Computed values

MgAl2Se4 [R-3m] by DD-RSH-CAM with spin-orbit coupling => calculated minimum direct energy gap less the fundamental gap with the dielectric-dependent range-separated hybrid DD-RSH-CAM 0.00 eV